Computed values

| formula | symmetry | system | functional | remark | result |
|---|---|---|---|---|---|
| Y₂InCu₃O₆ | C2/m, monoclinic | - | r2SCAN | - | low-frequency dielectric constant 10.0 |
| Pb₃SnO₆ | R3̄, rhombohedral | under 6 GPa | PBEsol | - | wavenumber of the lowest-lying optical phonon at the Brillouin zone centre (negative if imaginary) 55.67 cm⁻¹ |
| Ga₂PSb | P4̄m2, tetragonal | - | PBEsol | doubtful: the gap is so narrow that the bands may be crossed or inverted | calculated lowest direct bandgap 0.101 eV |
| MnCo₄Ga₃ | R3̄m, rhombohedral | biaxial ε∥ = -3.6%, (0001) plane | PBEsol+DMFT | - | highest long-lived on-site d-electron moment in the paramagnetic (PM) phase 3.260 μB; largest instantaneous d-electron local moment 3.474 μB |
| MgZrNi₂ | Amm2, orthorhombic | - | r2SCAN | doubtful | mean Fermi speed 3.198 10⁵ m/s |
| Al₂PAs | P3m1, trigonal | under 0.5 GPa | r2SCAN | - | average volume per atom 21.5 Å³/atom |
| Y₂Ge₂O₇ (yttrium digermanate) | C2/m, monoclinic | biaxial ε∥ = +2%, (001) plane | r2SCAN | - | strain energy Es 6.188 meV per atom; average in-plane stress (σxx + σyy)/2 (tensile > 0) 3.477 GPa |
| Na₂TlNbO₄ | I4̄2m, tetragonal | biaxial ε∥ = -3%, (001) plane | LDA | - | strain energy Es 7.325 meV per atom; average in-plane stress (σxx + σyy)/2 (tensile > 0) -2.306 GPa |
| Cu₄SnTe₄ | I4̄2m, tetragonal | - | BEEF-vdW | - | ΔEf 0.00 eV per atom |
| CaZr₂Pt₂ | I4/mmm, tetragonal | - | PET-OMat-S (machine-learned potential) | - | wavenumber of the lowest-lying optical phonon at the Brillouin zone centre (negative if imaginary) 102.4 cm⁻¹ |
| Cd₃HgSTe₃ | P3m1, trigonal | - | r2SCAN | - | unit-cell parameter a 4.523 angstrom; lattice parameter c 14.77 angstrom; volumetric mass density 6.043 g/cm³; mean nearest-neighbour (NN) spacing 2.728 angstrom |
| AuCuBr₆ | R3̄, rhombohedral | - | PET-MAD-S 1.6 (machine-learned potential) | - | ΔEf -0.28 eV per atom |